hexagonal ammonium fluoride (space group P6$_3$mc), element: N | BSE on r²SCAN | E$_{CBM}$ − E$_{peak}$ for the first N K-edge XANES peak (BSE) 0.8 eV | X-ray linear dichroism (XLD) at the nitrogen K edge 0.66 Mb